rev-vdW-DF2 gives the band of the O-H stretch of OH bonded to Si (one mode per cell) at the reacting site before the step B-O-H* + Hf(NMe2)4 → B-O-Hf(NMe2)3* + HNMe2 (earlier: BCl3 binds at O-H and loses Cl as HCl, then H2O replaces the grafted group's Cl with OH, releasing HCl (twice)) on α-cristobalite SiO2(101) with 4.9 single silanols per nm² (1.6 nm² cell) (remark: not checked against measurements) an infrared intensity (per cell, field normal to the surface) of 18 km/mol.